First-principles data

Formula & Space group & System & Method & Remark & Result \\
\hline
β-Si$_3$N$_4$(0001) with 6.0 NH$_2$/nm² and 6.0 NH/nm² & - & band of the bend of NH bonded to two Si (the 2nd highest in wavenumber of 4 such; one mode per cell) at the reacting site after the step N-HfCl3* + NH3 → N-HfCl2(NH2)* + HCl (earlier: HfCl4 binds at N-H and loses Cl as HCl), 1.5 nm² supercell & rev-vdW-DF2 & such values missed their lab check in r2SCAN+rVV10; the product may have lower forms & harmonic wavenumber 1122 cm^-1 \\
alpha-quartz SiO$_2$ & P3$_2$21 & N atom occupying an O lattice site, charge +1, C1 symmetry, local vibrational mode: the only one, an asymmetric Si-N-Si stretch, in a phonon gap & r2SCAN & its lab check passed, but had no case like this; may lie within the host's longitudinal optical band & harmonic wavenumber 898 cm^-1 \\
diamond cubic Si & - & defect pair of substitutional Bi and interstitial N, charge +1, Cs symmetry, local vibrational mode: the 3rd highest of 3, mostly of atoms other than the defect's N & HSE06 at r²SCAN's lattice & - & vibrational wavenumber in the harmonic approximation using a cell with 64 sites and a single k point 554 cm^-1 \\
hydroxylated monoclinic HfO2(-111), with 2.3 terminal OH and 2.3 bridging OH per nm² & - & band of the bend of OH bonded to two Hf (the higher in wavenumber of 2 such; one mode per cell) at the reacting site after the step O-H* + SiMe3Cl → O-SiMe3* + HCl, 1.3 nm² cell & rev-vdW-DF2 & such values missed their lab check in r2SCAN+rVV10; the product may have lower forms & harmonic wavenumber 975 cm^-1 \\
α-Al2O3 & R-3c & C on Al's site next to C on O's site, charge -1, C1 symmetry, local vibrational mode: the highest of 3, shared by the defect's C and C & PBEsol at r²SCAN's lattice & its lab check passed, but had no case like this & harmonic wavenumber 1562 cm^-1 \\